According to r2SCAN, Ca at the Mg position in monoclinic Mg2 Mn1 O3 (C2/m, no. 12) (site fraction 1/8) has a total spin magnetic moment of the cell of 0.000 Bohr magnetons and a maximum spin magnetic moment on a single atom of 4.370 Bohr magnetons. At the r²SCAN+rVV10 level, Re at the In position (site 1 of 2) in ε-indium monoselenide (Re doping level: 6.25%) (remark: doubtful) shows a total spin magnetic moment of the cell of 0.000 Bohr magnetons and a maximum spin magnetic moment on a single atom of 0.000 Bohr magnetons. According to r2SCAN, As at the S position (site 3 of 3) in a sheet of indium sulfide (site fraction 1/12) has a total spin magnetic moment of the cell of 1 Bohr magnetons and a maximum spin magnetic moment on a single atom of 0.508 Bohr magnetons. According to PBEsol+U, Zn at the Ga position in monoclinic Cu1 Ga1 O8 W2 (C2/c, no. 15) (site fraction 1/4) has a total spin magnetic moment of the cell of 1 Bohr magnetons and a maximum spin magnetic moment on a single atom of 0.278 Bohr magnetons. According to r2SCAN, Rh at the Ru position in FeSi-type ruthenium monosilicide (P213, no. 198) (site fraction 1/16) (remark: doubtful: the moment doesn't fit the electron count, so bands are partly filled on this k-mesh) has a total spin magnetic moment of the cell of 0.680 Bohr magnetons and a maximum spin magnetic moment on a single atom of 0.139 Bohr magnetons. According to r2SCAN, Cs at the Ba position in orthorhombic Ba2 Ca1 F6 (Immm, no. 71) (site fraction 1/8) has a total spin magnetic moment of the cell of 1 Bohr magnetons and a maximum spin magnetic moment on a single atom of 0.152 Bohr magnetons. At the LDA level, a neutral Ti vacancy (site 3 of 3) in LiTi3O6 (R3) (40-atom cell) shows a total spin magnetic moment of the cell of 0.001 Bohr magnetons and a maximum spin magnetic moment on a single atom of 0.000 Bohr magnetons. At the r2SCAN level, a neutral Ba vacancy (8-fold site) in Ba6Ni5O15 (R32) (26-atom cell) shows a total spin magnetic moment of the cell of 2 Bohr magnetons and a maximum spin magnetic moment on a single atom of 1.132 Bohr magnetons. At the r²SCAN+D3(BJ) level, Bi at the Mo position (site 1 of 2) in orthorhombic ordered W0.5Mo0.5S1.5Se0.5 (Imm2, no. 44) (site fraction 1/4) (remark: doubtful) shows a total spin magnetic moment of the cell of 0.242 Bohr magnetons and a maximum spin magnetic moment on a single atom of 0.126 Bohr magnetons. According to PBEsol, As at the S position in tetragonal ordered Mg0.5Hg0.5S (I-42d, no. 122) (site fraction 1/16) (remark: doubtful) has a total spin magnetic moment of the cell of 0.110 Bohr magnetons and a maximum spin magnetic moment on a single atom of 0.036 Bohr magnetons. At the PBEsol level, Cd at the Sc position in orthorhombic perovskite lanthanum scandate (site fraction 1/8) shows a total spin magnetic moment of the cell of 1 Bohr magnetons and a maximum spin magnetic moment on a single atom of 0.145 Bohr magnetons. At the AM05 level, P substituting for O (5-fold site) in BaAl2O4 (P6322) (1 in 24) shows a total spin magnetic moment of the cell of 1.001 Bohr magnetons and a maximum spin magnetic moment on a single atom of 0.317 Bohr magnetons. According to r2SCAN, Te at the Sc position in orthorhombic perovskite yttrium scandate (site fraction 1/8) has a total spin magnetic moment of the cell of 1 Bohr magnetons. At the PBEsol level, a neutral In vacancy defect (site 3 of 5) in triclinic Al2 In5 Sb7 (P1, no. 1) (supercell size: 42 atoms) (remark: doubtful: the moment doesn't fit the electron count, so bands are partly filled on this k-mesh) shows a total spin magnetic moment of the cell of 0.741 Bohr magnetons and a maximum spin magnetic moment on a single atom of 0.072 Bohr magnetons. According to r²SCAN+D3(BJ)-ATM, As at the Se position (3-fold site) in monoclinic Bi2 O10 Se3 (C2/c, no. 15) (site fraction 1/6) has a total spin magnetic moment of the cell of 1 Bohr magnetons and a maximum spin magnetic moment on a single atom of 0.166 Bohr magnetons. According to r2SCAN, a neutral O vacancy defect in monoclinic Fr4 Ir1 O4 (C2/m, no. 12) (supercell size: 36 atoms) (remark: not the ground state) has a total spin magnetic moment of the cell of 10 Bohr magnetons and a maximum spin magnetic moment on a single atom of 1.351 Bohr magnetons. At the PBEsol+SOC level, Fe at the Mg position in rhombohedral Ge1 La2 Mg1 O6 (R-3, no. 148) (site fraction 1/4) shows a total spin magnetic moment of the cell of 3.988 Bohr magnetons, a maximum spin magnetic moment on a single atom of 3.491 Bohr magnetons and a maximum absolute local orbital moment of 0.010 Bohr magnetons. According to r²SCAN+rVV10, Cu at the Te position (6-fold site) in rhombohedral O9 Te4 (R-3, no. 148) (site fraction 1/8) (remark: doubtful: the moment doesn't fit the electron count, so bands are partly filled on this k-mesh) has a total spin magnetic moment of the cell of 0.556 Bohr magnetons and a maximum spin magnetic moment on a single atom of 0.048 Bohr magnetons. According to r2SCAN, neutral H in an interstitial position in orthorhombic Ba1 Cl2 O8 (Fddd, no. 70) (supercell size: 44 atoms) has a total spin magnetic moment of the cell of 1 Bohr magnetons and a maximum spin magnetic moment on a single atom of 0.247 Bohr magnetons. At the SCAN+rVV10 level, a neutral Se vacancy defect (site 1 of 4) in monoclinic Cr5 Na1 Se8 (C2/m, no. 12) (supercell size: 28 atoms) shows a total spin magnetic moment of the cell of 32 Bohr magnetons and a maximum spin magnetic moment on a single atom of 3.550 Bohr magnetons. According to AM05, Mn at the Cd position in cadmium tin phosphide chalcopyrite (site fraction 1/8) has a total spin magnetic moment of the cell of 5 Bohr magnetons and a maximum spin magnetic moment on a single atom of 4.357 Bohr magnetons. According to LDA+U, Al substituting for Co in Ca2CoSi2O7 (P-421m) (1 in 4) has a total spin magnetic moment of the cell of 8.027 Bohr magnetons and a maximum spin magnetic moment on a single atom of 2.579 Bohr magnetons. According to PBEsol, a neutral Co vacancy defect (next to 12 Co) in cubic Co7 Ir1 (Fm-3m, no. 225) (supercell size: 32 atoms) (remark: doubtful) has a total spin magnetic moment of the cell of 44.14 Bohr magnetons. According to r²SCAN+rVV10, Cl at the S position (next to 1 Re and 2 W) in a sheet of Re1 S6 Ta1 W1 (site fraction 1/30) has a total spin magnetic moment of the cell of 1 Bohr magnetons and a maximum spin magnetic moment on a single atom of 0.607 Bohr magnetons. At the LDA level, Sn at the Cr position in monoclinic Cr1 Na2 O4 Sc1 (P2/m, no. 10) (site fraction 1/4) shows a total spin magnetic moment of the cell of 8.002 Bohr magnetons and a maximum spin magnetic moment on a single atom of 2.762 Bohr magnetons. According to r2SCAN, Ta substituting for Mo (site 2 of 2) in Mo3VS6Se2 (P-6m2) (1 in 9) (remark: doubtful: the moment doesn't fit the electron count, so bands are partly filled on this k-mesh) has a total spin magnetic moment of the cell of 3.142 Bohr magnetons and a maximum spin magnetic moment on a single atom of 1.041 Bohr magnetons. According to r2SCAN, Gd at the Ti position in alpha-PbO2-type titanium dioxide (site fraction 1/8) has a total spin magnetic moment of the cell of 6 Bohr magnetons and a maximum spin magnetic moment on a single atom of 6.691 Bohr magnetons. According to r²SCAN+rVV10, Ge at the Bi position in monoclinic Bi1 Cs2 La1 Se4 (P2/m, no. 10) (site fraction 1/4) has a total spin magnetic moment of the cell of 1 Bohr magnetons and a maximum spin magnetic moment on a single atom of 0.159 Bohr magnetons. According to LDA, Sn at the As position in tetragonal As2 Ca1 K2 Mg1 (P-4m2, no. 115) (site fraction 1/8) has a total spin magnetic moment of the cell of 1 Bohr magnetons and a maximum spin magnetic moment on a single atom of 0.181 Bohr magnetons. According to PBEsol+U, Ag substituting for Ni in NiBiAsO5 (P-1) (1 in 4) has a total spin magnetic moment of the cell of 7 Bohr magnetons and a maximum spin magnetic moment on a single atom of 1.824 Bohr magnetons. At the BLYP level, Ru at the Al position (site 1 of 4) in kyanite (Al2SiO5) (site fraction 1/8) shows a total spin magnetic moment of the cell of 1 Bohr magnetons and a maximum spin magnetic moment on a single atom of 0.783 Bohr magnetons. According to HSE06, a neutral Si vacancy defect in trigonal Ba3 Fe3 O14 Si2 Ta1 (P321, no. 150) (supercell size: 46 atoms) (remark: not the ground state) has a total spin magnetic moment of the cell of 28 Bohr magnetons and a maximum spin magnetic moment on a single atom of 4.006 Bohr magnetons.